DFT results

compound	symmetry	system	method	remark	result
cubic BAs	F-43m	Be on B's site, charge -1	DFT-r2SCAN	-	distance from Be to As (the 4 nearest As) 2.13 Å; stretching force constant between Be and As (the 4 nearest As) 8.1 eV/Å²
dissociation equilibrium [Cu(NH3)2(H2O)4]²⁺ ⇄ H⁺ + [Cu(NH3)2(OH)(H2O)2]⁺ + H2O in aqueous medium	-	-	PBE0-D3(BJ)/SMD//B3LYP-D4 with 12 explicit outer waters	the same calculation in ωB97M-V/SMD missed its lab check; the method's mean absolute error on like measurements is 2.2 log units	pKa at 25 °C 5.0
alpha-Al2O3	R-3c	F on O's site next to a vacancy of O, in the lowest form on its migration path	DD-r2SCAN	a rival form or path lies close; not checked against measurements	lowest principal value of the elastic dipole (positive if it expands the crystal) (charge +1, Fermi level at the valence band top) -5.5 eV; middle principal value of the elastic dipole (positive if it expands the crystal) (charge +1, Fermi level at the valence band top) -2.0 eV; highest principal value of the elastic dipole (positive if it expands the crystal) (charge +1, Fermi level at the valence band top) 5.7 eV
gas-phase reaction Al(acac)I2 → AlI2 + acac	-	acac: acetylacetonate	a collision-limit estimate on ωB97M-V//PBE0-D3(BJ) with Lindemann falloff	not checked against measurements	log10 of an upper bound on the rate constant in s⁻¹ (300 °C, in 100 Pa of N2) -30.4
CF2ClCFCl⁺ + F + 2e⁻ channel in electron ionization of gaseous CF2ClCF2Cl	-	parent molecule: 1,2-dichlorotetrafluoroethane	r2SCAN-D4//ωB97X-D3(BJ)	-	thermochemical threshold energy at 0 K 13.46 eV
gas-phase dissociative ionization e⁻ + Ti(NCO)(OMe)3 → Ti(NCO)(OMe)2⁺ + OCH3 + 2 e⁻	-	-	r2SCAN-D4//ωB97X-D3(BJ)	not checked against measurements	thermochemical threshold energy at 0 K 11.06 eV
alpha-quartz SiO2	P3_221, no. 154	Ga_Si–H_i complex, charge +1, spin 1/2, about C1 symmetry, nucleus: H with 1 O at 0.98 Å, part of the defect, 3.49 Å from the atom with the most spin	r2SCAN on HSE06 geometries	HSE06, which gave the structure, may spread the hole too far	isotropic ¹H hyperfine coupling a 0.11 MHz; axial ¹H hyperfine coupling b (A∥ = a + 2b) 1.05 MHz; net spin on the atom (in its Voronoi cell) 0.000 electrons
bulk-phase Co	P63/mmc	etch reaction Co(s) + 2 HCl(g) + CO(g) → CoCl2(CO)(g) + H2(g)	r2SCAN+rVV10	another spin state is close in energy	overall reaction energy per atom removed 0.12 eV
4H-SiC	P6_3mc, no. 186	Cu_Si defect, 4H polytype, charge -2, spin 1/2, on the hexagonal site of Si, about Cs symmetry, nucleus: Si with 4 C at 1.85 to 1.91 Å, 3.05 Å from the atom with the most spin, mean of 2 alike	DD-PBE0 on HSE06 geometries	-	net spin on the atom (in its Voronoi cell) 0.015 electrons
gaseous AlMe2(tBu)	-	name: (tert-butyl)dimethylaluminium	B2GP-PLYP-D3(BJ)//ωB97X-D3(BJ)	not checked against measurements; the ion is at best metastable	adiabatic electron affinity 0.07 eV; anion vertical detachment energy 0.77 eV
amorphous HfO2 with 6.7 OH per nm²	-	reaction O-H* + Hf(OtBu)4 → O-Hf(OtBu)3* + tBuOH (Hf(OtBu)4 = tetrakis(tert-butoxo)hafnium) at a full inhibitor layer of aniline (bound by aniline + OH* → C6H6N* + H2O; 4.2 per nm²), 1.19 nm² cell	r2SCAN+rVV10	not checked against measurements; a surface atom is drawn up, over an unknown barrier; an unconfirmed saddle; crowded by its periodic images; one patch of a glass that a learned potential made	activation barrier (from the adsorbed state) 2.42 eV
hydrogenated amorphous silicon carbide (SiC:H) with 42% H (modelled as Si40C44H60)	-	reaction Si-CH3 + HF → Si-F + CH4 of one molecule with one Si-CH3 bond, at one 1.85 Å bond picked for a low transition state, with the attacked Si bonded to 4 C, and the leaving C to 3 H and 1 Si at angles of 105°, 111° and 116° to the bond, with the molecule beside it, before it reacts	r2SCAN+rVV10	the glass is a bond-switching model	Bader charge of the attacked Si 2.78 e; Bader charge of the leaving C -0.77 e; Bader charge of the molecule's F -0.79 e; Bader charge of the transferred H 0.71 e
Pt5HgP	P4/mmm, no. 123	at the r2SCAN equilibrium geometry	HSE06 + Boltzmann transport with a constant mean free path	not checked against measurements	transverse orbital magnetoresistance Δρ/ρ (averaged over three axes, with field times mean free path at 100 T nm) 1.8 %; transverse orbital magnetoresistance Δρ/ρ (averaged over three axes, with field times mean free path at 1000 T nm) 36 %; longitudinal orbital magnetoresistance Δρ/ρ (averaged over three axes, with field times mean free path at 100 T nm) 0.66 %; longitudinal orbital magnetoresistance Δρ/ρ (averaged over three axes, with field times mean free path at 1000 T nm) 13 %
gas-phase dissociative ionization e⁻ + Zr(MeCp)2Me(OMe) → Zr(MeCp)Me(OMe) + MeCp⁺ + 2 e⁻	-	-	B2GP-PLYP-D3(BJ)//ωB97X-D3(BJ)	not checked against measurements; a ground state's spin is unsure	thermochemical threshold energy at 0 K 12.01 eV
gaseous tert-butanethiol (tBuSH)	-	S atom (bonded to H and C), isolated molecule	RPBE ΔSCF on r2SCAN+rVV10 geometries	-	core-level S 2p3/2 binding energy (from the vacuum level, calibrated to one measured line) 168.74 eV; core-level S 2p3/2 binding-energy shift (relative to S bonded to 2 H in gaseous H2S) -1.46 eV
SrPtIn	Pnma, no. 62	at the r2SCAN equilibrium geometry, lattice constants ordered b < a < c	DFT-PBEsol	-	mean Fermi velocity 5.59 ×10⁵ m/s
N_O in amorphous In-Zn oxide (In:Zn = 1:2)	-	O site with initial bond lengths O–Zn 1.92, 1.99, 2.06 Å and O–In 2.28 Å, Fermi level at the CBM, chemical potentials from ½N2 and ½O2	DFT-HSE06	a learned potential made the glass; not checked against measurements, and a related check on crystals missed; a single hole may be bound too weakly; one site in one model	formation energy (charge 0) 4.34 eV
(Y_Hf, V_O) defect pair at the 180° domain wall parallel to (010) in the polar orthorhombic Pca2₁ phase of Hf0.5Zr0.5O2	-	for a complex in the +1 charge state at (0, 0, 0) and (0.25, -0.25, -0.25) of the nonpolar parent cell, one per 53 Å² of wall, 3-fold oxygen site, cation layers alternating along c, tetragonal distortion inverted, polar layers in registry, Pbca-like wall advancing as O moves through the cation plane	r2SCAN on r2SCAN+rVV10 geometries	not checked against measurements; the defect partly reverses its neighbours; the defect changes its form as the wall passes; a layer can be half reversed, so the wall's places are only nominal; the defect's form is only metastable; a lower path may be missing; a well on the path isn't counted; an upper bound; uncorrected for its images' field, which can attract the wall	barrier for the wall to step through the defect (easier direction) 1.237 eV; barrier for the wall to step through the defect (harder direction) 1.256 eV; highest overall climb for the wall to pass the defect (easier direction) 1.305 eV; highest overall climb for the wall to pass the defect (harder direction) 1.413 eV
intralayer interstitial Ga_i in unsupported monolayer GaTe	-	-	DFT-HSE06	-	most stable charge with Fermi level in mid gap 1 e; highest stable charge 1 e; lowest stable charge -1 e
adsorbate-free Ru(0001)	-	surface Ru atom (bonded to 9 Ru, and to Cl and W of the adsorbate; 0.1 Å above the adsorbate-free surface's top heavy atom; one of 2 alike) beside the adsorbed product of the step WCl4* → WCl3* + Cl* (earlier: WCl5 dissociates at its bond to Cl), surface coverage 0.99 nm⁻²	r2SCAN ΔSCF on r2SCAN+rVV10 geometries	its lab check passed, but had no case like this; the product may have lower forms	core-level Ru 3d5/2 binding energy (from the Fermi level, calibrated to one measured line) 279.69 eV; core-level Ru 3d5/2 binding-energy shift (relative to the substrate's own line) -0.31 eV; initial-state part of the Ru 3d5/2 shift (relative to the substrate's own line) -0.25 eV; final-state (screening) part of the Ru 3d5/2 shift (relative to the substrate's own line) -0.06 eV
AlN(10-10), with one OH on each top Al and one H on each top N	-	adsorbed product of the step O-H* + SiMe3(NMe2) → O-SiMe3* + HNMe2, coverage 1.08 per nm²	r2SCAN on r2SCAN+rVV10 geometries	the surface is metastable, as it has a lower form; the product may have lower forms	shift of the vacuum level by the adsorbate (relative to the adsorbate-free surface) -0.11 eV
aqueous H2O2/H3O⁺ oxidation of the In-As bond in the InAs model cluster In(OH)2(H2O)-AsH2	-	3 extra explicit H2O, preassociated etchant at 1 mol/L, multistep oxidation	LC-ωPBE-D3(BJ)/SMD//B3LYP-D4	this method missed its lab check; includes the metal's uptake of water; the metal may hold too few waters	Gibbs energy of the reactant complex relative to the separated reactants (25 °C) -54.3 kJ/mol; Gibbs energy of the first transition state relative to the separated reactants (As-O forms, O-O breaks and 2 H transfers, 25 °C) 84.0 kJ/mol; Gibbs energy of the first intermediate relative to the separated reactants (with the bond whole and no new group other than water on the metal after the oxidant has split, 25 °C) -318.4 kJ/mol; Gibbs energy of the second transition state relative to the separated reactants (2 H transfers, 25 °C) -314.8 kJ/mol; Gibbs energy of the second intermediate relative to the separated reactants (with the bond whole and no new group other than water on the metal after the oxidant has split, 25 °C) -336.8 kJ/mol; Gibbs energy of the third transition state relative to the separated reactants (In-O forms, 25 °C) -321.6 kJ/mol
NH3 adsorbed on bare Si0.5Ge0.5(100), with buckled dimers (p(2×2))	-	coverage 0.82 per nm², intact	r2SCAN+rVV10	one random arrangement of the alloy	net Bader charge on the adsorbate 0.01 e; vacuum level shift on adsorption -0.77 eV
the reaction Si3H8* → SiH3SiH2SiH2* + H* on Si/Ti-terminated C54-TiSi2(131) (axes a < b < c)	-	-	optB88-vdW//rev-vdW-DF2	not checked against measurements; a bond is so stretched that an adsorbate may be little more than its pieces	reaction energy (each species adsorbed separately) -0.65 eV